First-principles data

α-cristobalite SiO2(101) slab with single (Q3) silanols at a coverage of 4.9 nm⁻², C atom (in C16H41N4Nb; bonded to 3 H and C; one of 9 alike) of reacted Nb(NtBu)(NEt2)3 (turned into C16H41N4Nb (with H2 from the slab, on O)), coverage 0.61 per nm²
functional: PBEsol ΔSCF on r2SCAN+rVV10 geometries
remark: its lab check passed, but had no case like this; other products may be lower
core-level C 1s binding energy (from the vacuum level of the adsorbate-free surface, calibrated to one measured line): 290.57 eV